Computed values

With DFT (PBEsol), we obtain for monoclinic Mg<sub>6</sub>S<sub>5</sub>Se in C2/m (remark: doubtful) an effective mass of electrons of 0.33 m_0. Calculations on AuAlTe2 in R-3m with DFT (PBEsol) yield a computed E<sub>g</sub> (direct) of 0.980 eV. Calculations on Sn7STe6 in R-3m with r²SCANh yield a volume of 31.0 Å^3/atom. Calculations on tetragonal AlPS<sub>4</sub> in I-4 with HSE06+BSE yield a binding energy of the lowest zero-momentum exciton of 0.531 eV and a n(589 nm) with excitonic effects of 2.438. Calculations on trigonal Al<sub>2</sub>Ga<sub>2</sub>N<sub>3</sub>As in P3m1 (external pressure of 5 GPa) with HSE06 hybrid DFT yield a computed energy gap of 0.00 eV. Calculations on Rb3K3TeS2Se3 in R3 with r2SCAN meta-GGA yield a volume of 37.3 Å^3/atom. With DFT (PBEsol), we obtain for rhombohedral Sn<sub>2</sub>Cu in R-3m (fixed AuSn<sub>2</sub> cell) a ρλ along the c-axis of 11.10 10⁻¹⁶ Ω m². With HSE06 hybrid DFT, we obtain for Ta5W3N8 in C2/m a DOS within ~0.4 eV of E<sub>F</sub> of 0.306 states/eV per atom, a polycrystalline shear modulus in the Voigt-Reuss-Hill approximation of 182.3 GPa, an E<sub>VRH</sub> of 472.3 GPa, a maximum zone-centre phonon frequency ω<sub>max</sub> of the modelled cell of 629.4 cm-1, a ΔE<sub>mix</sub> vs. P63mc WN and P63mc TaN of -9.342 meV per atom and a VRH Poisson's ratio of 0.295.